| Crystal | System | Method | Remark | ΔBE(Ge 3d5/2) vs. Ge bonded to 4 H in gas-phase GeH4, after adding the work function Φ of the adsorbate-free surface [eV] | Ge 3d5/2 BE shift due to initial-state effects, relative to Ge with bonds to 4 H in GeH4 vapor, with the adsorbate-free surface's WF added [eV] | Screening contribution to the Ge 3d5/2 binding energy shift with respect to Ge bound to 4 H in gaseous GeH4, with the work function of the adsorbate-free surface added [eV] |
|---|---|---|---|---|---|---|
| bare NiSi(010), in the setting Pnma, whose b is the shortest axis | Ge atom (bonded to 3 H, and to 2 Ni of the surface) of intact adsorbed GeH4, coverage 0.89 per nm² | r²SCAN ΔSCF on r²SCAN+rVV10 geometries | not checked against measurements; the thin slab distorts; the surface is metastable, as it has a lower form; partly dissociated, with a bond stretched by over 18%; a 3p hole stands in for the 3d one; at best metastable, as a reacted form is lower | -2.26 | 0.99 | -3.25 |